Calculated properties

compound  theory  remark  result
CoSn2 in contact with GaAs(110)  r²SCAN with HSE06 band edges  this method failed its lab check  electron barrier 0.60 eV; hole barrier 0.63 eV
Pd2B on BAs(110)  r²SCAN with HSE06 band edges  this method failed its lab check  electron barrier 1.42 eV; hole barrier 0.34 eV
P42/mnm MoO2(101) on P-3m1 CaI2(0001)  r²SCAN+rVV10 with HSE06 band edges  this method failed a lab check: a barrier's change between two metals on one substrate  electron barrier 0.70 eV; hole barrier 3.58 eV
Al(100) deposited on c-BN(110)  r²SCAN+rVV10 with HSE06 band edges  this method failed a lab check: a barrier's change between two metals on one substrate  electron barrier 3.07 eV; hole barrier 2.72 eV
Pt3Ge2(001) deposited on HfS2(0001)  r²SCAN+rVV10 with HSE06 band edges  this method failed a lab check: a barrier's change between two metals on one substrate  electron barrier 0.25 eV; hole barrier 1.59 eV
Ta2C(0001) deposited on ZnGeAs2(110)  r²SCAN+rVV10 with HSE06 band edges  this method failed a lab check: a barrier's change between two metals on one substrate  electron barrier 0.44 eV; hole barrier 0.58 eV
NdTe(100) deposited on In6WO12(11-20)  r²SCAN+rVV10 with HSE06 band edges  this method failed a lab check: a barrier's change between two metals on one substrate; 4f levels left out  electron barrier -0.29 eV; hole barrier 4.01 eV
I4/m Nb5Te4(100) on Cm AlGa3N4(010) [wurtzite (11-20)]  r²SCAN+rVV10 with HSE06 band edges  this method failed a lab check: a barrier's change between two metals on one substrate  electron barrier 1.64 eV; hole barrier 2.09 eV
NbPt2 in contact with 6H-SiC(0001)  r²SCAN with HSE06 band edges  this method failed its lab check  electron barrier 1.34 eV; hole barrier 1.57 eV
Cu(111) on a MgAl2O4(001) substrate  r²SCAN+rVV10 with HSE06 band edges  -  electron barrier 3.35 eV
ZrOs2 on 4H-SiC(0001)  r²SCAN with HSE06 band edges  this method failed its lab check  electron barrier 1.06 eV; hole barrier 2.08 eV
Co(0001) on a La2SiO5(100) substrate  r²SCAN+rVV10 with HSE06 band edges  -  electron barrier 2.57 eV
Rh(100) deposited on ZnTe(100)  r²SCAN+rVV10 with HSE06 band edges  this method failed a lab check: a barrier's change between two metals on one substrate  electron barrier 1.79 eV; hole barrier 0.24 eV
Pt2Sn3 in contact with 6H-SiC(000-1)  r²SCAN with HSE06 band edges  this method failed its lab check  electron barrier 1.08 eV; hole barrier 1.83 eV
Mg5Ga2 on diamond(001)  r²SCAN with HSE06 band edges  this method failed its lab check  electron barrier 4.33 eV; hole barrier 0.96 eV
PtSn on Ge(001)  r²SCAN with HSE06 band edges  this method failed its lab check  electron barrier 0.68 eV; hole barrier -0.03 eV
Re in contact with AlGaN2(0001)  r²SCAN with HSE06 band edges  this method failed its lab check  electron barrier 1.91 eV; hole barrier 2.28 eV
MoNi4 on InGaAs2(110)  r²SCAN with HSE06 band edges  this method failed its lab check  electron barrier -0.08 eV; hole barrier 0.60 eV
VH2 in contact with AlN(0001)  r²SCAN with HSE06 band edges  this method failed its lab check  electron barrier 1.55 eV; hole barrier 4.06 eV
Cu3Au(111)–single-layer GeSe interface  r²SCAN+rVV10 with HSE06 band edges  this method failed a lab check: a barrier's change between two contacts, against spectra  electron barrier 0.988 eV; hole barrier 0.882 eV
Im-3m Cr(111) on P-3m1 La2O2S(0001)  r²SCAN+rVV10 with HSE06 band edges  this method failed a lab check: a barrier's change between two metals on one substrate  electron barrier 1.29 eV; hole barrier 2.80 eV
Fe(110) deposited on CdSnAs2(110)  r²SCAN+rVV10 with HSE06 band edges  this method failed a lab check: a barrier's change between two metals on one substrate  electron barrier -0.46 eV; hole barrier 0.65 eV
Ag3In in contact with 3C-SiC(001)  r²SCAN with HSE06 band edges  this method failed its lab check  electron barrier 0.36 eV; hole barrier 1.87 eV
Nb(110) deposited on RbMnF3(110)  r²SCAN+rVV10 with HSE06 band edges  this method failed a lab check: a barrier's change between two metals on one substrate  electron barrier 2.54 eV; hole barrier 2.95 eV